DFT results

When La12Pd25PtZn8 in Pm-3m is calculated with PBEsol, the electronic density of states near the Fermi level (within about 0.4 eV) is 0.382 states/eV per atom. When Cu replacing Rh (9-fold site) in YRh4Ga6 in P-6m2 (1 in 12) is calculated with HSE06, the electronic density of states near the Fermi level (within about 0.4 eV) is 0.309 states/eV per atom. When P substituting for S (site 1 of 3) in a sheet of FeNb2S6 (1 in 18) is calculated with PBEsol, the electronic density of states near the Fermi level (within about 0.4 eV) is 0.434 states/eV per atom, the spin polarisation near the Fermi level is -21.10 %, the total spin moment per cell is 5.538 Bohr magnetons and the maximum site-projected spin moment is 2.185 Bohr magnetons. When a neutral Ca-site vacancy in Ca2Ag3AlSn4 in P-4m2 (30-atom cell) is calculated with HISS, the electronic density of states near the Fermi level (within about 0.4 eV) is 0.222 states/eV per atom. When 1T-niobium disulphide is calculated with HSE06+D3(BJ), the electronic density of states near the Fermi level (within about 0.4 eV) is 0.401 states/eV per atom. When a neutral Ir vacancy in TiIr2Cu in P4/mmm (32-atom cell) is calculated with HSEsol, the electronic density of states near the Fermi level (within about 0.4 eV) is 0.541 states/eV per atom. When SrScSb in P4/nmm is calculated with r2SCAN+rVV10, the electronic density of states near the Fermi level (within about 0.4 eV) is 0.956 states/eV per atom. When a neutral Bi interstitial in Sc6PtBi2 in P31m (27-atom cell) is calculated with r2SCAN, the electronic density of states near the Fermi level (within about 0.4 eV) is 0.882 states/eV per atom. When In6GaBi in P4/mmm is calculated with r2SCAN, the electronic density of states near the Fermi level (within about 0.4 eV) is 0.440 states/eV per atom. We ran HSE06 on Mg replacing Bi in BiInNi2O6 in R3 (1 in 4) and found that its electronic density of states near the Fermi level (within about 0.4 eV) is 0.101 states/eV per atom, its spin polarisation near the Fermi level is 74.11 %, its total spin moment per cell is 7 Bohr magnetons and its maximum site-projected spin moment is 1.684 Bohr magnetons. We ran BEEF-vdW on Ta3Ag in Pm-3n and found that its electronic density of states near the Fermi level (within about 0.4 eV) is 1.163 states/eV per atom. We ran HSE06 on Ge replacing In (site 2 of 2) in IrIn8O8 in I4/mmm (1 in 16) and found that its electronic density of states near the Fermi level (within about 0.4 eV) is 0.169 states/eV per atom, its spin polarisation near the Fermi level is -18.46 %, its total spin moment per cell is 1 Bohr magnetons and its maximum site-projected spin moment is 0.063 Bohr magnetons.